DFT results

When an unsupported 6-cation-layer (001) slab cleaved from ferroelectric o-HfO2 (Pca21) (1 O²⁻ relocated to the positive face from the negative face for every 52 Å², 1 by 2 surface cell, polar direction parallel to c) is calculated with r2SCAN+rVV10 (remark: not checked against measurements), the mean cation q_Bader (cation layer 1 from the +P face) is 2.57 e, the mean cation q_Bader (cation layer 2 from the +P face) is 2.65 e, the mean cation q_Bader (cation layer 3 from the +P face) is 2.66 e, the mean cation q_Bader (cation layer 4 from the +P face) is 2.66 e, the mean cation q_Bader (cation layer 5 from the +P face) is 2.65 e and the mean cation q_Bader (cation layer 6 from the +P face) is 2.56 e.
When Ge on the Si site (GeSi) in 3C-silicon carbide (space group F-43m, No. 216) (1e20 neutral defects per cm³ at 300 K, in the relaxation time approximation) is calculated with r2SCAN + T-matrix and Boltzmann transport (remark: this method missed its lab check; may not be converged in the phonon mesh), the 50% accumulation frequency of the lattice thermal conductivity is 2.8 THz and the mean free path below which phonons carry 50% of the heat is 1000 nm.
When tetrakis(dimethylamido)hafnium adsorbed on a full inhibitor layer of 1,3-diisopropylimidazol-2-ylidene (bound by IiPr + H* → C9H17N2*; 0.7 per nm²) on a-SiO2 (4.1 OH/nm²) (1.45 nm² surface unit cell) is calculated with transition-state theory on HSE06-D3(BJ)//r2SCAN+rVV10 (remark: not checked against measurements; one patch of a glass that a learned potential made; the slab has a lower form; with estimated vibrations), the activation energy for molecular desorption from the Arrhenius equation at 250 °C is 1.29 eV, the log10(k_des/s⁻¹) for molecular desorption at 150 °C is 6.9, the log10(k_des/s⁻¹) for molecular desorption at 250 °C is 9.9 and the log10(k_des/s⁻¹) for molecular desorption at 350 °C is 11.9.
When the reaction [C4H11O3P]* + Ru(tmm)(CO)3 → [C4H11O3P]Ru(tmm)(CO)2* + CO (Ru(tmm)(CO)3 = tricarbonyl(trimethylenemethane)ruthenium) at a full inhibitor layer of butylphosphonic acid (bound by BuPO3H2 → PC4H10O3* + ½ H2; 5.7 per nm²) on bare Ru(0001) (1.57 nm² cell) is calculated with r2SCAN+rVV10 (remark: not checked against measurements; from a constrained structure, not a true saddle; the reference layer relaxed to a lower form), the transition-state energy referenced to the reactants at infinite separation is 6.20 eV and the activation barrier from the adsorbed state is 6.60 eV.
When the reaction AlH2Cl* → AlHCl* + H* on W(110) is calculated with harmonic transition-state theory on r2SCAN+rVV10//rev-vdW-DF2 (remark: the same calculation in rev-vdW-DF2 missed its lab check on barriers), the log10 of the forward rate constant in s⁻¹ at 200 °C is 13.0, the log10 of the forward rate constant in s⁻¹ at 300 °C is 13.0, the log10 of the forward rate constant in s⁻¹ at 400 °C is 13.0, the log10 of the reverse reaction rate per site in s⁻¹ at unit coverages and 300 °C is 10.9 and the log10 of the reactive sticking probability at 300 °C is 0.0.
We ran LDA on PBEsol geometries on a-Cu65C35 (melt-quench model) (remark: some light atoms bonded to each other; not fully relaxed; a learned potential made the glass) and found that its N(EF) is 0.21 states/(eV atom).
We ran CCSD(T)//ωB97X-D3(BJ) on the AlF2 + SiH3F abstraction channel of the gas-phase AlF3 + SiH3 reaction and found that its ΔHr(T = 298 K) is 22.1 kJ/mol.
When the etch step (*Si)SiCl3 + H2O(g) → *SiH + SiCl3(OH)(g) (H2O breaking the last Si-Si back bond) on Si(111) surface with each topmost Si atom bonded to one H atom (1.15 nm² supercell) is calculated with HSE06-D3(BJ)//r2SCAN+rVV10 (remark: its k-points omit Γ, so the gap may be too wide), the lowest unoccupied orbital energy ε_LUMO of the slab relative to E_vac (post-step, any volatile product removed) is -3.43 eV.
We ran PBE0-D3(BJ)//ωB97X-D3(BJ) on the unimolecular decomposition of TaF5(OH2)(g) to TaF4(OH2)(g) and F(g) (remark: not checked against measurements) and found that its bond dissociation energy at 0 K is 6.11 eV.
When an O atom (bonded to 3 In and 1 Zn; 3.12 Å from the defect) at interstitial H (charge -1; as a hydroxyl; nearest metals Zn at 2.6 Å, In at 2.7 Å, In at 2.7 Å, In at 2.7 Å and In at 2.9 Å) in amorphous InGaZnO4 generated with a cooling rate of 270 K/ps is calculated with r²SCAN (remark: not checked against measurements; a learned potential made the glass; it may ionize in a larger cell; metals trap two of the electrons, and in HSE06 such forms are almost never as stable as charge +1; without the cell's charged background, about 0.2 eV higher per unit of positive charge; with the core hole its sign may differ), the initial-state O 1s binding energy relative to the average for oxygen in the defect-free film is -0.06 eV and the change in the atom's initial-state O 1s binding energy on introducing the defect is -0.23 eV.
When interstitial Co in Si2ON2 (space group Cmc21) is calculated with r2SCAN with HSE06 band edges (remark: a lower state may be missing; less sure for a partly filled d or f shell; a charge may not be stable; the host's gap may be too narrow), the (+/0) defect level above the top of the valence band is 4.43 eV, the (+/0) defect level below the bottom of the conduction band is 2.18 eV, the (0/-) defect level above the top of the valence band is 4.48 eV and the (0/-) defect level below the bottom of the conduction band is 2.13 eV.
We ran LAK on r2SCAN geometries on an O atom (bonded to 3 Ga; 3.20 Å from the defect) at an O vacancy holding one H (charge -1; as H on metal; the missing O was bonded to 2 Ga and 1 Zn; nearest metals Ga at 1.4 Å, Zn at 1.5 Å, Ga at 2.1 Å, Zn at 3.1 Å and Ga at 3.3 Å) in amorphous ternary oxide containing gallium and zinc in a mole ratio of 2 to 1 (remark: such values missed their lab check; a learned potential made the glass; metals trap two of the electrons, and in HSE06 such forms are almost never as stable as charge +1) and found that its nuclear quadrupole coupling constant C_Q of ¹⁷O is 5.21 MHz.
When a Zn atom (bonded to 4 O; to 5 O without the defect; 3.95 Å from the defect) at an O vacancy holding two H (charge 0; as two H on metals; the missing O was bonded to 2 Ga and 1 Zn; nearest metals Zn at 1.9 Å, Ga at 1.9 Å, Ga at 2.1 Å, Ga at 3.0 Å and Ga at 3.1 Å) in amorphous indium gallium zinc oxide with an atomic ratio of In:Ga:Zn = 1:1:4 is calculated with r²SCAN (remark: such values missed their lab check; a learned potential made the glass; includes a lasting rearrangement of the glass), the ⁶⁷Zn NQCC (C_Q) is -28.8 MHz and the quadrupole asymmetry parameter η is 0.45.
We ran ωB97M-V//ωB97X-D3(BJ) on gaseous SnCl2(CO) (name: carbonyldichlorotin) and found that its ΔE for cation relaxation from the neutral equilibrium structure is -0.43 eV and its E_anion(relaxed, weakly bound fragments) − E_anion(neutral geometry) is -0.74 eV.
When gaseous MnH(CO)3⁻ (doublet, anion of: tricarbonylhydridomanganese) is calculated with ωB97M-V//ωB97X-D3(BJ) (remark: spin-contaminated), the electronic energy difference E(quartet) − E(doublet) is 0.28 eV.
When fcc Ir(111) with one adsorbed N atom per cell (102 Å² surface cell) is calculated with r²SCAN, the mean Ir-N bond length between added atoms and substrate is 1.94 Å.
We ran rev-vdW-DF2 on Al(N(CH3)2)F2 adsorbed on Al/Ni-terminated NiAl(110) and found that its shortest Al–Ni bond length between adsorbate and surface is 2.35 Å, its shortest bond from adsorbate Al to surface Al is 2.85 Å, its shortest N–Al bond length between adsorbate and surface is 2.04 Å, its shortest F–Al bond length between adsorbate and surface is 1.92 Å, its d(Al–N) in the adsorbate is 1.95 Å and its d(C–N) in the adsorbate is 1.48 Å.
When a Ga atom (neighbours O at 1.85, 1.88, 1.90 and 1.96 Å; nearest metal Ga at 2.99 Å; 3.76 Å from the defect) at an O vacancy (charge +1; the missing O was bonded to 3 Ga; nearest metals Ga at 1.7 Å, Ga at 1.7 Å, Ga at 1.8 Å, Ga at 3.7 Å and Ga at 3.7 Å) in amorphous Ga2O3 is calculated with LAK on r2SCAN geometries (remark: a learned potential made the glass; this form is never the stable one in HSE06), the local s spin magnetization inside the PAW sphere is 0.005 electrons, the p-electron spin moment of the atom within its PAW sphere is 0.005 electrons and the net spin of d character in the atom's projector augmented-wave sphere is 0.001 electrons.
We ran r2SCAN+rVV10 on Y-doped tetragonal (P42/nmc) HfO2 with Y on 6.25% of cation sites and compensating vacancies on 1.56% of O sites (film constrained in plane to the (111) net of the polar phase, biaxially strained by -3%, own lowest-energy orientation, alloy modeled by one Hf30Y2O63 SQS) (remark: the tetragonal cell is distorted, and is tetragonal only on average) and found that its mean atomic charge of Y from Bader analysis is 2.26 e, its mean atomic charge of Hf from Bader analysis is 2.72 e and its mean atomic charge of O from Bader analysis is -1.37 e.
When the Ni adatom on Ni/Si-terminated fluorite NiSi2(331) (ideal cut, lowest-energy termination) is calculated with r²SCAN (remark: not checked against measurements; which defect holds an off-stoichiometry is unsure; this ideal face wouldn't be stable in equilibrium), the effective formation energy at 300 °C relative to the stoichiometric bulk crystal is 1.35 eV.
We ran r2SCAN+rVV10 on a single Ru adatom on the Mo(110) surface alloy with 25 at.% Al in the outermost layer (remark: the added element's arrangement is assumed) and found that its d(ad–Mo), shortest, most stable site is 2.36 Å, its perpendicular height over the clean surface's highest atom, in the most favorable site is 1.54 Å, its Bader charge at the most stable site is -0.95 e and its adatom local spin magnetic moment, magnitude, by Hirshfeld analysis at the energetically most favorable site is 0.00 μ_B.
When N on O's site next to a vacancy of O in alpha-Al2O3 (space group R-3c) (charge 0, spin 1/2, about C1 symmetry, nucleus: O with 4 Al at 1.85 to 1.97 Å, 3.26 Å from the atom with the most spin) is calculated with r2SCAN on HSE06 geometries, the nuclear quadrupole coupling constant of ¹⁷O is 2.14 MHz and the Voronoi spin population of the atom is 0.022 electrons.
We ran RPBE on rescaled r2SCAN geometries on a free-standing 0.71 nm thick (100) film of CoSi2 (space group Fm-3m) (5 atomic layers, both faces Si-terminated, with 7.1 Cl atoms/nm² adsorbed in an ordered layer on the top face) and found that its DOS(EF) normalised by the number of atoms in the conductor is 0.419 states/(eV atom).
We ran r²SCAN on cleavage along a (111) plane doped with Mg at Al sites in Al (aluminum) (space group Fm-3m, No. 225) (magnesium sheet concentration 3.63/nm², equivalent to 1 in every 4 primitive planar cells, neutral supercell, split at an interlayer distance of 2.30 Å) and found that its traction at a rigid opening displacement of 2.2 Å is 2.31 GPa.
When Hg on the Zr site (HgZr) in monoclinic zirconium dioxide (space group P2_1/c, No. 14) (spin state with total moment 0 μB for defect charge +2 and 1 μB for defect charge +1) is calculated with r²SCAN (remark: such energies were too low in their lab check), the photon energy of vertical emission on electron capture at charge +2, if radiative is 3.13 eV.
We ran LDA on Zn-doped tetragonal (P42/nmc) Hf0.5Zr0.5O2 with Zn on 3.12% of cation sites and compensating vacancies on 1.56% of O sites (zero stress, one Zr16Hf15ZnO63 special quasirandom structure (SQS)) (remark: not checked against measurements) and found that its pseudocubic lattice parameter, shortest axis is 5.020 Å, its second-longest pseudocubic lattice parameter is 5.021 Å and its pseudocubic long-axis length is 5.099 Å.
When Ti-substituted Pbca Hf0.5Zr0.5O2 (antipolar orthorhombic), Ti/(all cations) = 6.25% (film constrained in plane to the (111) net of the polar phase, biaxially strained by -1%, own lowest-energy orientation, alloy modeled by one Hf15Zr15Ti2O64 SQS) is calculated with PBEsol (remark: not checked against measurements), the energy relative to the polar orthorhombic Pca2_1 film is -15.7 meV per formula unit.
When an H atom (nearest O at 0.994 and 2.52 Å; its O has Ga at 1.86 Å (which has 5 O), In at 2.14 Å (5 O)) at interstitial H (charge 0; as a hydroxyl; nearest metals Ga at 2.1 Å, Ga at 2.4 Å, In at 2.7 Å, Ga at 2.7 Å and Ga at 3.3 Å) in amorphous ternary oxide containing indium and gallium in a mole ratio of 1 to 5 is calculated with HSE06 on r2SCAN geometries (remark: a learned potential made the glass; this form is never the stable one in HSE06), the local s spin magnetization inside the PAW sphere is -0.002 electrons.
When the removal of one surface atom as CuBr2(g) on initially bare Cu(100), after adsorbing 3.9 Br per nm² (1.01 nm² cell) is calculated with RPBE//r2SCAN+rVV10 (remark: not checked against measurements; an upper bound), the removal energy of the most easily removed site found, with surface species providing any ligands is 3.18 eV.
We ran LAK on r2SCAN geometries on a Ga atom (bonded to 5 O; 3.85 Å from the defect) at an O vacancy (charge +2; the missing O was bonded to 1 Ga and 2 Zn; nearest metals Zn at 2.4 Å, Ga at 2.5 Å, Zn at 2.7 Å, Zn at 3.0 Å and Zn at 3.4 Å) in amorphous indium gallium zinc oxide with an atomic ratio of In:Ga:Zn = 5:1:3 (remark: such values missed their lab check; a learned potential made the glass; includes a lasting rearrangement of the glass) and found that its ⁷¹Ga quadrupole coupling constant (C_Q) is -28.8 MHz.
We ran PW6B95-D3(BJ)//ωB97X-D3(BJ) on the reactant complex of the gas-phase reaction Ru(chd)(CO)2 + Si(NH2)(OSiH3)3 → RuH(NHSi(OSiH3)3)(chd)(CO)2 (singlet; second reactant: a molecular model of an amino group on oxide; surface modeled: silicon oxynitride; chd: 1,3-cyclohexadiene) (remark: not checked against measurements) and found that its H − H(separated reactants) at 298 K is -117.9 kJ/mol.
We ran r2SCAN ΔSCF on Zr on the Ga site (ZrGa) in zinc blende gallium arsenide (space group F-43m, No. 216) (charge +1, atom: Ga with 4 As at 2.44 to 2.48 Å, 4.1 Å from the defect) (remark: such values missed their lab check, which had only other elements; one k-point can split like atoms by about 0.3 eV) and found that its Ga 2p core-level shift relative to the perfect crystal is 0.27 eV, its initial-state Ga 2p binding-energy shift with respect to the pristine crystal is 0.28 eV and its screening contribution to the Ga 2p binding-energy shift with respect to the pristine crystal is -0.01 eV.